First-principles data

Q: What does DFT-HSE06 give for a Lu dopant on a Hf site next to a Nb dopant on a Hf site (Lu_{Hf}–Nb_{Hf}) in baddeleyite-type HfO2 (charge -1, spin 1/2, about C1 symmetry, nucleus: Nb with 7 O at 2.00 to 2.27 Å, part of the defect and with the most spin) (remark: transition-metal guests' couplings missed their lab check; the orbital term is left out, and may be large)?
A: The anisotropic hyperfine constant b of ⁹³Nb (A∥ = a + 2b) is 94.6 MHz.